Relaxed structures from a DFT study of the aqueous cleavage of the Si-N bond of Si(NHSiH3)(NH2)2-NH2 (a cluster model of silicon nitride) by OH⁻ with N(CH3)4⁺; 3 further explicit waters, its parts already together

They can include metastable forms and fragments. Learned potentials proposed many of the starting structures.

The reactants' complex (4 C, 29 H, 5 N, 4 O and 2 Si atoms, singlet), relaxed in B3LYP-D4 in a continuum of water:
44
pbc="F F F"
N -0.248 1.736 0.651
Si -0.023 1.113 2.248
N -1.631 0.722 2.759
N 0.864 -0.349 2.483
Si 2.573 -0.556 2.611
N 0.924 2.318 3.021
O -2.751 3.199 0.43
C 2.199 -2.541 -1.386
N 1.203 -1.516 -1.836
C 1.797 -0.147 -1.691
C -0.034 -1.617 -0.994
C 0.849 -1.757 -3.273
O -1.875 1.247 -2.82
O -2.983 -0.853 0.713
O -3.659 1.111 -0.934
H 0.561 2.168 0.208
H -0.693 1.113 -0.022
H -1.735 0.233 3.647
H -2.325 1.468 2.707
H 0.32 -1.212 2.464
H 3.119 -0.099 3.917
H 2.876 -2.003 2.463
H 3.298 0.196 1.553
H 0.739 3.303 2.843
H 1.238 2.184 3.98
H -1.839 2.863 0.58
H 1.751 -3.535 -1.5
H 2.442 -2.352 -0.334
H 3.097 -2.451 -2.008
H 2.046 0.015 -0.637
H 1.058 0.591 -2.023
H 2.699 -0.092 -2.312
H -0.753 -0.867 -1.34
H 0.241 -1.426 0.049
H -0.449 -2.626 -1.105
H 1.763 -1.681 -3.874
H 0.416 -2.761 -3.36
H 0.122 -0.999 -3.583
H -1.088 1.587 -2.371
H -3.175 2.444 -0.086
H -2.497 -0.374 1.423
H -2.59 1.196 -2.092
H -3.276 -0.125 0.081
H -4.572 1.134 -1.254

The products' complex (4 C, 29 H, 5 N, 4 O and 2 Si atoms, singlet), relaxed in B3LYP-D4 in a continuum of water:
44
pbc="F F F"
N -0.757 0.795 -3.521
Si -0.319 -0.364 -2.301
N 0.337 -1.778 -3.106
N 0.994 0.434 -1.485
Si 1.907 1.804 -1.971
N 3.339 -1.565 0.336
O -1.464 -0.846 -1.294
C 0.403 0.075 2.26
N -0.785 0.98 2.391
C -0.904 1.836 1.165
C -2.026 0.151 2.542
C -0.617 1.854 3.597
O 1.616 -3.283 -1.06
O -0.881 -2.923 0.25
O -3.609 0.56 -0.873
H -1.235 0.45 -4.352
H -1.201 1.663 -3.222
H 1.041 -1.6 -3.824
H -0.349 -2.428 -3.491
H 1.234 0.061 -0.569
H 2.566 1.628 -3.294
H 2.97 2.031 -0.955
H 1.106 3.057 -2.064
H 3.755 -0.855 -0.272
H 4.117 -2.061 0.778
H 2.855 -1.059 1.082
H 1.297 0.692 2.108
H 0.495 -0.514 3.179
H 0.244 -0.585 1.401
H 0.005 2.443 1.077
H -1.008 1.181 0.294
H -1.785 2.478 1.277
H -2.884 0.826 2.644
H -2.136 -0.474 1.649
H -1.92 -0.473 3.437
H -1.492 2.51 3.676
H 0.296 2.447 3.472
H -0.538 1.213 4.484
H 1.219 -2.752 -1.801
H 2.23 -2.658 -0.583
H -1.131 -2.132 -0.318
H 0.006 -3.163 -0.097
H -4.219 0.325 -1.587
H -2.77 0.019 -1.059

An intermediate (4 C, 29 H, 5 N, 4 O and 2 Si atoms, singlet), relaxed in B3LYP-D4 in a continuum of water:
44
pbc="F F F"
N 0.301 -2.463 2.608
Si -0.064 -1.149 1.447
N -1.818 -0.929 2.048
N 0.346 0.504 1.929
Si 1.917 1.171 2.068
N -0.653 -1.541 -0.153
O -3.092 1.004 0.689
C -0.197 2.654 -0.896
N -0.063 2.099 -2.283
C 1.254 1.396 -2.414
C -1.173 1.122 -2.536
C -0.136 3.215 -3.279
O 1.669 -1.358 0.839
O -0.202 -4.837 1.367
O 2.179 -3.915 0.072
H 1.285 -2.575 2.849
H -0.237 -2.433 3.473
H -2.37 -1.785 1.958
H -1.865 -0.681 3.039
H -0.411 1.079 2.293
H 2.63 1.37 0.775
H 2.846 0.419 2.957
H 1.77 2.531 2.668
H -1.641 -1.677 -0.341
H -0.073 -2.009 -0.842
H -2.616 0.259 1.218
H 0.62 3.365 -0.727
H -1.167 3.159 -0.817
H -0.137 1.826 -0.179
H 2.056 2.115 -2.211
H 1.338 1.003 -3.434
H 1.283 0.577 -1.687
H -1.096 0.316 -1.795
H -1.06 0.727 -3.553
H -2.129 1.65 -2.435
H 0.684 3.915 -3.078
H -1.103 3.719 -3.169
H -0.038 2.791 -4.286
H 1.818 -0.872 0.017
H -3.957 1.094 1.114
H -0.062 -3.964 1.87
H -0.061 -5.533 2.025
H 2.019 -2.973 0.351
H 1.405 -4.388 0.442

An intermediate (4 C, 29 H, 5 N, 4 O and 2 Si atoms, singlet), relaxed in B3LYP-D4 in a continuum of water:
44
pbc="F F F"
N 1.2 -1.68 -2.652
Si 2.185 0.044 -2.157
N 3.598 -0.641 -2.911
N 1.793 -0.306 -0.481
Si 2.549 0.437 0.867
N 0.966 0.884 -3.122
O -1.394 -1.81 -1.446
C -1.307 -0.487 2.115
N -1.969 0.831 2.381
C -2.232 0.974 3.849
C -3.266 0.898 1.633
C -1.069 1.94 1.924
O 3.064 1.514 -1.744
O 0.053 -3.036 0.305
O -1.508 0.821 -1.711
H 1.166 -1.83 -3.664
H 1.67 -2.499 -2.259
H 3.712 -1.64 -3.048
H 4.497 -0.191 -2.764
H 1.215 -1.114 -0.252
H 2.219 1.878 1.045
H 2.068 -0.264 2.092
H 4.036 0.337 0.877
H 1.231 1.815 -3.44
H 0.55 0.39 -3.91
H -2.04 -2.351 -1.921
H -1.123 -0.573 1.039
H -1.975 -1.288 2.453
H -0.36 -0.519 2.666
H -2.714 1.943 4.024
H -2.891 0.157 4.167
H -1.274 0.922 4.381
H -3.736 1.868 1.838
H -3.909 0.081 1.979
H -3.057 0.793 0.563
H -0.134 1.884 2.492
H -1.573 2.896 2.109
H -0.873 1.809 0.854
H -1.538 -0.18 -1.602
H 2.502 2.265 -1.513
H -0.547 -2.597 -0.401
H 0.634 -3.626 -0.195
H 0.216 -1.709 -2.297
H -0.637 0.96 -2.162

An intermediate (4 C, 29 H, 5 N, 4 O and 2 Si atoms, singlet), relaxed in B3LYP-D4 in a continuum of water:
44
pbc="F F F"
N 1.428 -2.455 1.108
Si 0.818 -2.578 -0.547
N 1.354 -3.921 -1.524
N -0.06 -1.233 -1.245
Si -1.67 -1.334 -1.832
N 2.554 -1.622 -1.098
O 2.747 1.104 -0.203
C -0.356 2.841 1.224
N -1.693 2.167 1.14
C -1.56 0.73 1.552
C -2.66 2.859 2.051
C -2.195 2.239 -0.27
O -0.705 -3.327 -0.092
O 1.907 0.164 2.12
O 1.22 1.51 -2.231
H 0.913 -3.014 1.788
H 1.643 -0.742 1.819
H 2.131 -3.863 -2.177
H 2.264 0.579 1.275
H 1.72 1.256 -3.019
H -2.729 -1.307 -0.788
H -1.935 -2.525 -2.685
H -1.9 -0.136 -2.691
H 2.422 -2.634 1.244
H 2.65 -0.652 -0.72
H 0.446 -0.406 -1.565
H -0.473 3.883 0.907
H 0.342 2.314 0.565
H -0.007 2.792 2.262
H -2.551 0.266 1.507
H -1.166 0.698 2.574
H -0.873 0.227 0.861
H -3.635 2.363 1.965
H -2.284 2.786 3.078
H -2.737 3.909 1.746
H -1.459 1.762 -0.925
H -2.319 3.294 -0.542
H -3.155 1.713 -0.326
H 2.61 -1.537 -2.116
H 3.644 1.462 -0.269
H 3.39 -2.137 -0.81
H -0.633 -4.255 0.169
H 1.873 1.378 -1.448
H 0.68 -4.618 -1.829
